DFT results

[SevenNet-l3i5 (machine-learned potential)] Ba2AlAs (Amm2): cell volume per atom = 35 A^3/atom
[PET-OMat-S+D3(BJ) (machine-learned potential)] Ga3In3Se4Te2 (Cm), nanosheet, 2L: cleaving energy = 0.3 J m-2
[LDA] β-GaS (P63/mmc), sheet, 4 layers: cleaving energy = 0.2 J m-2
[GGA-PBEsol] Ga3In2PAs4 (I-4m2): incompressibility = 65 GPa
[GGA-PBEsol] PdRuGeSi (P21): formation energy per atom = -0.5 eV per atom
[r²SCAN] cubic AlP, point defect Zn_{Al}, 1 of 16 replaced (remark: doubtful: it includes the strain energy of another functional's geometry): substitution energy E_sub = 1.8 eV
[PET-MAD-S 1.6 (machine-learned potential)] InCuSe2 (11-20) surface (R3m), 6.2 Å thick: surface energy per unit area = 0.4 J m-2
[GGA-PBEsol] LiScTe4 (P21/c), Bi substituting for Te (next to 1 Li, 2 Sc and 1 Te), 1 in 16 (remark: doubtful: the moment doesn't fit the electron count, so bands are partly filled on this k-mesh): net μ_spin per cell = 0.555 Bohr magnetons, highest spin magnetic moment among all atomic sites = 0.096 Bohr magnetons
[MACE-MPA-0 (machine-learned potential)] HfNbO4 (P21/c): formation energy per atom = -3.1 eV per atom
[HSE06@PBE] Ga2TeSe (R3m), nanosheet, layer number N = 1 (remark: doubtful): ionization potential (IP) = 5.4 eV
[GGA-PBEsol] Al4CuRu (100) surface (I422), 5.9 Å thick: surface energy per unit area = 1.9 J m-2
[GGA-PBE] Al3InP4 (Cm): average ε∞ = 8.731, static refractive index n(0) averaged over directions = 2.955
[HSE06@PBE] Y2O2Te (I4/mmm), point defect V_{Te} (q = 0), calculated in a cell of 25 atoms: theoretical widest band gap in the vicinity of the Fermi level = 2.199 eV
[MACE-MPA-0 (machine-learned potential)] NbRu2Al (P4/mmm), neutral Ru vacancy, 32-atom cell, from the pure elements: formation energy E_f = 2.2 eV
[GGA-PBE] Ga4N3As (Pmm2): mean density of states in a window of roughly ±0.4 eV centred on EF = 0.076 states/eV per atom
[GGA-PBEsol] In4P2AsSb (010) surface (Cm), 10.7 Å thick: surface energy per unit area = 0.5 J m-2
[PBE+D3(BJ)] bulk Janus 3R-MoSSe, nanosheet, 2L: average nearest-neighbour interatomic distance = 2.446 Å, vertical distance between the top and bottom atoms = 9.407 Å, mean interlayer d-spacing = 6.164 Å
[WC] CdMgZn2Se4 (P-42m) (remark: doubtful: it includes the strain energy of another functional's geometry): CdZn3Se4–CdMg3Se4 mixing energy (P-43m endmembers as reference) = 6.379 meV/atom
[HSE06@PBE] ferruccite (NaBF4) (Cmcm), (001) surface, 10.4 Å film: ionization potential (IP) = 11.1 eV
[GGA-PBE] YLaO3 (11-20) surface (P3m1), 5.7 Å thick: ionization potential (IP) = 3.8 eV
[GGA-PBE] VTa2C3 (010) surface (Immm), 8.7 Å thick (remark: doubtful): mean density of states in a window of roughly ±0.2 eV centred on EF = 0.383 states/eV per atom
[PBE0@PBE] Zr2SSe3 (Cm), nanosheet, 3L: theoretical Eg = 2.0 eV
[PBE+D3(BJ)] InS (R3m), neutral In vacancy (site 2 of 2), 28-atom cell: average outward relaxation of the first-neighbor shell around the defect = -0.446 Å, largest displacement of a host atom = 1.411 Å
[GGA-PBE] CuTe2Br (P21/c), (010) surface, 7.2 Å film: electron affinity = 5.2 eV